CoAgSb$_6$ (space group R$\bar{3}$) | r2SCAN meta-GGA | lowest q = 0 optical phonon frequency ν$_{opt}$ (minus sign if imaginary) 37.84 cm-1
InGaZnO$_4$ (space group R3m) | r2SCAN+D3(BJ) | atomic volume 11.6 Å³/atom
MoCo3Si4 (space group R3), +1% biaxial strain in the (0001) plane | r2SCAN meta-GGA | calculated electronic band gap 0.00 eV
HfAuCuIn (space group F$\bar{4}$3m) | vdW-DF3-opt2 | electronic density of states near the Fermi level (within about 0.2 eV) 0.342 states/eV per atom
CuGaSi$_2$O$_6$ (space group R3), at 5 GPa | HSE06 hybrid DFT | calculated electronic band gap 2.64 eV
Fe$_8$Sn (space group I4/mmm) | PET-OMat-S (machine-learned potential) (remark: without LO-TO splitting) | highest phonon wavenumber at q = 0 (without LO–TO splitting) 272 cm-1
ZrTi$_2$SnS$_8$ (space group P3m1) | r2SCAN-L | calculated minimum direct band gap 0.694 eV
Sc$_2$Pd$_6$B (space group Fm$\bar{3}$m) | DFT-LDA | formation energy from the elements -0.84 eV per atom
HfTaSi$_4$C$_6$ (space group Cm) | MACE-MPA-0 (machine-learned potential) (remark: without LO-TO splitting) | highest phonon wavenumber at q = 0 (without LO–TO splitting) 599 cm-1
Hf$_6$MnAs$_2$ (space group P$\bar{6}$2m) | PET-OMat-S (machine-learned potential) | bulk elastic modulus 129 GPa
C$_7$H$_3$F$_2$N (space group P2$_1$/m), at 1 GPa | HSE06+D3(BJ) | calculated minimum direct band gap 4.421 eV
Sr$_3$Mg$_2$Sb$_4$ (space group C2/m) | MACE-MPA-0 (machine-learned potential) | formation energy from the elements -0.83 eV per atom
Ca$_2$Li$_2$STeF$_2$ (space group P4mm) | HSE12s | calculated electronic band gap 2.65 eV
PtCoO$_2$ delafossite, -1.5% uniaxial strain along [0001] | AM05 | atomic volume 10.0 Å³/atom
Lu$_3$NiGa$_2$Zn$_3$ (space group P$\bar{6}$2m) | PET-OMat-S (machine-learned potential) | atomic volume 18.4 Å³/atom
Hf5ZrMnMg5 (space group Imm2), on the lattice of Hf5ZrMnZn5 | GAM | electronic density of states near the Fermi level (within about 0.4 eV) 0.530 states/eV per atom